At the PET-OMAD-S (machine-learned potential) level, Ca<sub>2</sub>MgNBi (P4/mmm, No. 123) shows a stiffness matrix element C44 of 65.13 GPa, a ν (Hill average) of 0.183, a longitudinal acoustic velocity (polycrystalline average) of 5.001 km/s, a polycrystalline transverse sound velocity of 3.115 km/s and a Θ<sub>D</sub> (elastic) of 371.7 K. At the SevenNet-0 (machine-learned potential) level, magnesium tantalum boride (MgTa<sub>3</sub>B<sub>8</sub>) (P6/mmm, No. 191) shows a stiffness matrix element C44 of 47.71 GPa, a ν (Hill average) of 0.373, a longitudinal acoustic velocity (polycrystalline average) of 6.276 km/s, a polycrystalline transverse sound velocity of 2.825 km/s and a Θ<sub>D</sub> (elastic) of 450.5 K. According to SevenNet-l3i5 (machine-learned potential), the Fe-Pd compound Fe<sub>7</sub>Pd (R-3m, No. 166) has a stiffness matrix element C44 of 48.60 GPa, a ν (Hill average) of 0.390, a longitudinal acoustic velocity (polycrystalline average) of 6.047 km/s, a polycrystalline transverse sound velocity of 2.565 km/s and a Θ<sub>D</sub> (elastic) of 373.0 K. According to PBEsol, rutile GeO2 (P42/mnm) has a stiffness matrix element C44 of 142.0 GPa, a ν (Hill average) of 0.258, a longitudinal acoustic velocity (polycrystalline average) of 8.133 km/s, a polycrystalline transverse sound velocity of 4.646 km/s and a Θ<sub>D</sub> (elastic) of 727.6 K. Measurements on it find a C44 of 161.5 GPa (rutile structure, 298 K), a Poisson's ratio of 0.26 (tetragonal, isotropic average), a longitudinal speed of sound of 8.56 km/s (rutile, 293 K, Hill average of single-crystal elastic constants, ultrasonic pulse), a transverse speed of sound of 4.902 km/s (rutile, 293 K, Hill average of single-crystal elastic constants, ultrasonic pulse) and a Debye temperature of 773.3 K (rutile, 293 K, from elastic constants, Hill average of single-crystal elastic constants, ultrasonic pulse). At the PET-OMat-S (machine-learned potential) level, HfPdCu (P4/nmm) shows a stiffness matrix element C44 of 51.72 GPa and a ν (Hill average) of 0.334. At the PET-OMat-S (machine-learned potential) level, Zr2Ru3Sn (P-3m1) shows a stiffness matrix element C44 of 96.15 GPa, a ν (Hill average) of 0.284, a longitudinal acoustic velocity (polycrystalline average) of 5.560 km/s, a polycrystalline transverse sound velocity of 3.052 km/s and a Θ<sub>D</sub> (elastic) of 392.9 K. According to PET-MAD-S 1.6 (machine-learned potential), AgCaYF6 (P3) has a stiffness matrix element C44 of 44.02 GPa, a ν (Hill average) of 0.316, a longitudinal acoustic velocity (polycrystalline average) of 5.350 km/s, a polycrystalline transverse sound velocity of 2.776 km/s and a Θ<sub>D</sub> (elastic) of 397.6 K. At the PET-OMat-S (machine-learned potential) level, the Mn-Au-Ga compound MnAuGa (P6<sub>3</sub>/mmc, No. 194) shows a stiffness matrix element C44 of 22.28 GPa, a ν (Hill average) of 0.361, a longitudinal acoustic velocity (polycrystalline average) of 3.517 km/s, a polycrystalline transverse sound velocity of 1.642 km/s and a Θ<sub>D</sub> (elastic) of 217.5 K. At the PET-MAD-S 1.6 (machine-learned potential) level, rubidium scandium cadmium fluoride (RbScCdF<sub>6</sub>) (P312, No. 149) shows a stiffness matrix element C44 of 13.97 GPa, a ν (Hill average) of 0.326, a longitudinal acoustic velocity (polycrystalline average) of 3.681 km/s, a polycrystalline transverse sound velocity of 1.869 km/s and a Θ<sub>D</sub> (elastic) of 234.7 K. At the SevenNet-0 (machine-learned potential) level, lithium tin arsenide (LiSnAs) (R-3m, No. 166) shows a stiffness matrix element C44 of 15.92 GPa, a ν (Hill average) of 0.311, a longitudinal acoustic velocity (polycrystalline average) of 3.291 km/s, a polycrystalline transverse sound velocity of 1.725 km/s and a Θ<sub>D</sub> (elastic) of 201.2 K. According to HSE06, NbMo (Fd-3m) has a stiffness matrix element C44 of 36.43 GPa, a ν (Hill average) of 0.383, a longitudinal acoustic velocity (polycrystalline average) of 5.758 km/s, a polycrystalline transverse sound velocity of 2.507 km/s and a Θ<sub>D</sub> (elastic) of 332.1 K. When Nb0.5Mo0.5 (alloy, bcc, Im-3m) is measured, the Debye temperature is 380 K (calorimetric). At the PET-OMat-S (machine-learned potential) level, the Zr-Pd-Hg compound Zr<sub>4</sub>PdHg (P4/mmm, No. 123) shows a stiffness matrix element C44 of 59.09 GPa, a ν (Hill average) of 0.336, a longitudinal acoustic velocity (polycrystalline average) of 4.192 km/s, a polycrystalline transverse sound velocity of 2.082 km/s and a Θ<sub>D</sub> (elastic) of 250.3 K.